Calculated properties

## BiSbSe$_{2}$S in P3m1
r²SCAN+D4 results
static k value: 114

## Ba$_{2}$CaBr$_{6}$ in Immm
DFT-r2SCAN results
static k value: 11

## RbH in P6$_{3}$/mmc
DFT-r2SCAN results
static k value: 5

## Li$_{2}$Nd$_{2}$Ti$_{3}$O$_{10}$ in P2$_{1}$/c
DFT-r2SCAN results
static k value: 94

## NbON in I4$_{1}$md
DFT-r2SCAN results
static k value: 63

## stibiocolumbite (NbSbO$_{4}$)
DFT-r2SCAN results
static k value: 64

## CaAlSiN3 in Cc
DFT-r2SCAN results
static k value: 11

## SbTeI in R3m
HSE06+D3 results
static k value: 30